Computed values

Calculations on an O atom (bonded to 4 In and 1 Zn; 3.53 Å from the defect) at an O vacancy holding one H (charge +1; as H on metal; the missing O was bonded to 2 Ga and 1 Zn; nearest metals Ga at 1.8 Å, Zn at 2.1 Å, Ga at 2.3 Å, Zn at 2.9 Å and In at 3.2 Å) in amorphous In-Ga-Zn oxide (In:Ga:Zn = 2:1:2) with r²SCAN (remark: not checked against measurements; a learned potential made the glass; without the cell's charged background, about 0.2 eV higher per unit of positive charge; with the core hole its sign may differ) yield an initial-state O 1s binding-energy shift (relative to its element's mean in the defect-free film) of -0.23 eV and an initial-state O 1s binding-energy shift (relative to the same atom without the defect) of -0.09 eV.
Calculations on an O atom (bonded to 3 In and 1 Zn; 2.70 Å from the defect) at an O vacancy holding one H (charge -1; as H on metal; the missing O was bonded to 2 In and 2 Zn; nearest metals In at 1.6 Å, In at 1.9 Å, In at 2.5 Å, Zn at 2.5 Å and Zn at 2.8 Å) in amorphous phase of In-Ga-Zn-O with 5:1:6 cation stoichiometry with r²SCAN (remark: not checked against measurements; a learned potential made the glass; it may ionize in a larger cell; metals trap two of the electrons, and in HSE06 such forms are almost never as stable as charge +1; includes a lasting rearrangement of the glass; without the cell's charged background, about 0.2 eV higher per unit of positive charge; with the core hole its sign may differ) yield an initial-state O 1s binding-energy shift (relative to its element's mean in the defect-free film) of -0.41 eV and an initial-state O 1s binding-energy shift (relative to the same atom without the defect) of -0.12 eV.